* trigonal In3Ga3P2As4 (P3m1), (11-20) in-plane biaxial strain of +2.4%, no out-of-plane cell relaxation: DFT (r2SCAN) ⟨d_NN⟩ 2.519 Å, smallest first-neighbour distance of gallium 2.412 Å, distance from Ga to its farthest first-shell neighbor 2.552 Å
* tetragonal PdFeCl4 (I-4), udud magnetic order: DFT-PBEsol ⟨d_NN⟩ 2.238 Å
* orthorhombic Cu2CoSnS4 (Fmm2), uniaxial [010] strain of -3%, laterally clamped: DFT-PBEsol ⟨d_NN⟩ 2.229 Å, smallest first-neighbour distance of sulfur 2.181 Å, distance from S to its farthest first-shell neighbor 2.459 Å
* tetragonal Ca2SnSiP4 (I-4), with the lattice vectors of Cd2SnSiP4: hybrid DFT (HSE06) ⟨d_NN⟩ 2.334 Å, mean Ca-site bond distance (CN = 4) 2.669 Å
* rhombohedral Pb3Zn2Te5 (R-3m), with the lattice vectors of Pb3Cd2Te5: DFT (r2SCAN) ⟨d_NN⟩ 3.145 Å, mean Zn-site bond distance (CN = 6) 3.028 Å
* monoclinic Ba2Si3O8 (C2/m), with the lattice vectors of Sr2Si3O8: hybrid DFT (HSE06) ⟨d_NN⟩ 1.834 Å, mean Ba-site bond distance (CN = 6) 2.519 Å
* hexagonal V2Mn3Au (P63/mmc), with the lattice vectors of Nb2Mn3Au: DFT-PBEsol ⟨d_NN⟩ 2.451 Å, mean V-site bond distance (CN = 16) 2.892 Å
* monoclinic CsKAu2Cl8 (C2), +3% [010]/[001] shear strain: hybrid DFT (HSE06) ⟨d_NN⟩ 2.489 Å, smallest first-neighbour distance of cesium 3.596 Å, distance from Cs to its farthest first-shell neighbor 3.757 Å
* monoclinic InAl5As5Sb (Cm), with the lattice vectors of InAl5P5Sb: DFT (r2SCAN) ⟨d_NN⟩ 2.412 Å, mean As-site bond distance (CN = 4) 2.432 Å
* orthorhombic Al2BAs3 (Imm2), +1.5% [001]/[100] shear strain: DFT-PBEsol ⟨d_NN⟩ 2.211 Å, smallest first-neighbour distance of arsenic 2.082 Å, distance from As to its farthest first-shell neighbor 2.464 Å
* tetragonal SrMgAg5 (I-4m2), (001) in-plane biaxial strain of +1%, no out-of-plane cell relaxation: DFT (r2SCAN) ⟨d_NN⟩ 2.860 Å, smallest first-neighbour distance of magnesium 2.743 Å, distance from Mg to its farthest first-shell neighbor 2.992 Å
* orthorhombic NbPd6Cu (Amm2), (010) in-plane biaxial strain of +3%, no out-of-plane cell relaxation: DFT (r2SCAN) ⟨d_NN⟩ 2.742 Å, smallest first-neighbour distance of palladium 2.704 Å, distance from Pd to its farthest first-shell neighbor 3.018 Å
* monoclinic HgZnSe2 (Cm), uniaxial [11-20] strain of +1.5%, laterally clamped: hybrid DFT (HSE06) ⟨d_NN⟩ 2.530 Å, smallest first-neighbour distance of selenium 2.467 Å, distance from Se to its farthest first-shell neighbor 2.659 Å
* tetragonal TaZrCo4Mo2 (P-4m2), with the lattice vectors of TaNbCo4Mo2: DFT (r2SCAN) ⟨d_NN⟩ 2.570 Å, mean Zr-site bond distance (CN = 8) 2.615 Å
* tetragonal CaSc2Pt3 (P4/mmm), uniaxial [001] strain of +3%, laterally clamped: DFT (r2SCAN) ⟨d_NN⟩ 2.861 Å, smallest first-neighbour distance of platinum 2.775 Å, distance from Pt to its farthest first-shell neighbor 3.321 Å
* Sr2Cu3O5 (Immm), +2.25% shear strain between [010] and [001]: DFT (r2SCAN) ⟨d_NN⟩ 2.076 Å, smallest first-neighbour distance of oxygen 1.921 Å, distance from O to its farthest first-shell neighbor 2.133 Å